Computed values

At the DFT (r2SCAN) level, Cu5Sn (C2/m) shows a small-sphere absorption in water over the 400–700 nm range of 21 μm²/μm³ and a small-sphere absorption in water over the 700–1350 nm range of 2.3 μm²/μm³.
At the hybrid DFT (HSE06) level, KPb2CuF8 (P-1) shows a calculated band gap E_g of 1.29 eV.
At the r²SCAN+rVV10 level, SrEuAsBr (R3m) shows a Eu–As nearest-neighbor distance of 2.99 Å, a Sr–As nearest-neighbor distance of 3.05 Å and a Eu–Br nearest-neighbor distance of 3.28 Å.
At the r²SCAN + SOC level, Bi2O2(C4O4) (C2/m) shows a valence-band spin splitting of 0.00 meV, a valence-band linear Rashba/Dresselhaus spin-splitting coefficient of 0.00 eV Å, a conduction band spin-splitting energy of 0.00 meV and a spin-splitting strength α in the conduction band of 0.00 eV Å.
At the r²SCAN+rVV10 shifted to the HSE06 gap level, Cs4AtCl3 (Cmmm) shows a direct absorption onset at α = 1 μm⁻¹ of 4.95 eV, a calculated absorption onset relative to the band gap of 0.26 eV, a direct absorption onset at α = 10 μm⁻¹ of 5.58 eV, a direct-transition absorption coefficient α(589 nm) of 0.00 per μm and an ideal solar cell efficiency for a 0.5 μm thick absorber with direct absorption only of 0.0 %.
According to r²SCAN+rVV10, K2PbCd2Te4 (C2/m) has an electron effective mass along b of 0.21 m0, an electron effective mass at 6° from the a axis of 0.34 m0 and a m_e* (6° from c*) of 0.88 m0.
According to r²SCAN+rVV10, C7H6ClNO3S (P21/c) has an electron DOS mass m_de of 6.2 m0, a CB effective density of states at room temperature of 3.9e+20 cm^-3, an E_CB2 − E_CB1 of 0.00 eV, a hole eff. mass of 6.3 m0, a valence band DOS mass of 6.6 m0 and a hole effective density of states (Nv) at room temperature of 4.2e+20 cm^-3.
At the r²SCAN+rVV10 level, Ag3Te2S (Cmcm) shows a plasma frequency of 2.75 eV, a root-mean-square Fermi velocity of 5.16 ×10⁵ m/s, an interconnect figure of merit ρλ of 34.8 ×10⁻¹⁶ Ω m², an ω_p,min of 1.16 eV, a maximum Drude plasma frequency of 3.82 eV and an electrical resistivity times electron mean free path (ρ·λ) for transport along the best axis of 18.5 ×10⁻¹⁶ Ω m².